Simulation summary

- cubic perovskite CaCrO$_3$: DFT (r2SCAN) (remark: not the ground state) volume 10.6 Å³/atom